{"formula": "β-Si3N4(0001) with NH2 and NH coverages of 6.0 and 6.0 nm⁻²", "case": "band of the rock of NH2 bonded to Hf and Si (mixed with the Si-N stretch of NH2 bonded to Hf and Si; one mode per cell) at the reacting site before the step N-HfCl(NH2)2* + NH3 → N-Hf(NH2)3* + HCl (earlier: HfCl4 binds at N-H and loses Cl as HCl, then NH3 replaces the grafted group's Cl with NH2, releasing HCl (twice)), in-plane cell area of 1.5 nm²", "xc": "r2SCAN+rVV10", "remark": "such values missed their lab check in r2SCAN+rVV10; less sure, as it couples to atoms that were held", "harmonic wavenumber [cm-1]": 843}
{"formula": "SiO2(101) (α-cristobalite, 4.9 single silanols/nm²)", "case": "band of the O-H stretch of OH bonded to Hf (the highest in wavenumber of 3 such; one mode per cell) at the reacting site after the step O-Hf(C5H5)(OH)2* + H2O → O-Hf(OH)3* + CpH (earlier: HfCp(NMe2)3 binds at O-H and loses NMe2 as HNMe2, then H2O replaces the grafted group's NMe2 with OH, releasing HNMe2 (twice)), in-plane cell area of 1.6 nm²", "xc": "DFT (PBEsol)", "remark": "such values missed their lab check in r2SCAN+rVV10; the product may have lower forms", "harmonic wavenumber [cm-1]": 3833}
{"formula": "amorphous InGaZnO4 with 6.9 OH/nm²", "case": "band of the symmetric C-H stretch of CH2 bonded to C and O (3 modes per cell) at the reacting site after the step O-H* + Si(OEt)4 → O-Si(OEt)3* + EtOH, in-plane cell area of 1.2 nm²", "xc": "rev-vdW-DF2", "remark": "such values missed their lab check in r2SCAN+rVV10; one small patch, and a learned potential made the glass; the product may have lower forms", "harmonic wavenumber (intensity-weighted mean) [cm-1]": 2927}
{"formula": "Ru(0001) with no preadsorbed species", "case": "band of the Si-C stretch of CH3 bonded to Si (one mode per cell) at the reacting site before the step SiMe3* → SiMe2* + Me* (earlier: SiMe3(NMe2) dissociates at its bond to NMe2), in-plane cell area of 1.0 nm²", "xc": "rev-vdW-DF2", "remark": "such values missed their lab check in r2SCAN+rVV10", "harmonic wavenumber [cm-1]": 644}
{"formula": "Si (001) (2×1 phase, H-capped elsewhere)", "case": "band of the twist of GeH2 bonded to two Ge (one mode per cell) at the reacting site after the step Ge2H6(g) → Ge2H5* + H* (at the two atoms of one dimer (bare Si and bare Ge)), in-plane cell area of 2.4 nm²", "xc": "r2SCAN+rVV10", "remark": "the product may have lower forms", "harmonic wavenumber [cm-1]": 630, "harmonic wavenumber with D in place of H [cm-1]": 451}
{"formula": "hydroxylated m-HfO2(-111) with 2.3 terminal and 2.3 bridging OH groups per nm²", "case": "band of the Mo-Cl stretch of Cl bonded to Mo (mixed with the Hf-O stretch of O bonded to Hf and Mo; one mode per cell) at the reacting site before the step O-MoO2Cl* + H2O → O-MoO2(OH)* + HCl (earlier: MoO2Cl2 binds at O-H and loses Cl as HCl), in-plane cell area of 1.3 nm²", "xc": "rev-vdW-DF2", "remark": "such values missed their lab check in r2SCAN+rVV10", "harmonic wavenumber [cm-1]": 394}
{"formula": "Ir(111) with no preadsorbed species", "case": "band of the antisymmetric Ir-O stretch of O bonded to three Ir (2 modes per cell) at the reacting site after the step OH* → O* + H* (earlier: OH is adsorbed alone), in-plane cell area of 1.0 nm²", "xc": "rev-vdW-DF2", "remark": "such values missed their lab check in r2SCAN+rVV10; the product may have lower forms", "harmonic wavenumber (intensity-weighted mean) [cm-1]": 352}
{"formula": "Mo(110) with no preadsorbed species", "case": "band of the up-and-down vibration of H bonded to three Mo (mixed with the in-plane vibration of H bonded to three Mo; one mode per cell) at the reacting site before the step Me* + H* → CH4 (earlier: CH4 dissociates at a bond to H), in-plane cell area of 1.1 nm²", "xc": "DFT (PBEsol)", "remark": "such values missed their lab check in r2SCAN+rVV10", "harmonic wavenumber [cm-1]": 1130}
{"formula": "corundum (alumina)", "case": "Mg-N pair (Mg_Al–N_O), charge +1, C1 symmetry, local vibrational mode: the only one, mainly a stretch of O-N", "xc": "DFT (r2SCAN)", "remark": "its lab check passed, but had no case like this; may lie within the host's longitudinal optical band", "harmonic wavenumber [cm-1]": 889, "harmonic wavenumber (²⁶Mg in place of ²⁴Mg at the defect's Mg) [cm-1]": 888}
{"formula": "Rh(111) with no preadsorbed species", "case": "band of the antisymmetric N-H stretch of NH2 bonded to N and Rh (one mode per cell) at the reacting site after the step N2H4 → NHNH2* + H* (N2H4 dissociates at a bond to H), in-plane cell area of 1.0 nm²", "xc": "rev-vdW-DF2", "remark": "such values missed their lab check in r2SCAN+rVV10; the product may have lower forms", "harmonic wavenumber [cm-1]": 3346}
{"formula": "4H-SiC", "sg": "P63mc", "case": "Mg on Si's site next to Ti on Si's site, 4H polytype, charge -2, C1 symmetry, local vibrational mode: the 3rd highest of 5, mostly of atoms other than the defect's Mg, in a phonon gap", "xc": "PBEsol at r2SCAN's lattice", "remark": "its lab check passed, but had no case like this", "harmonic wavenumber [cm-1]": 689}